DFT results

With r²SCAN+U, we obtain for FePtSbO6 (#163) an rms atomic displacement of iron per Cartesian direction at 0 K of 0.039 Å, an rms atomic displacement of platinum per Cartesian direction at 0 K of 0.024 Å, an rms atomic displacement of antimony per Cartesian direction at 0 K of 0.028 Å and an rms atomic displacement of oxygen per Cartesian direction at 0 K of 0.051 Å. Calculations on C15 LaNi2 (#227) with DFT-r2SCAN yield an rms atomic displacement of lanthanum per Cartesian direction at 0 K of 0.043 Å and an rms atomic displacement of nickel per Cartesian direction at 0 K of 0.046 Å.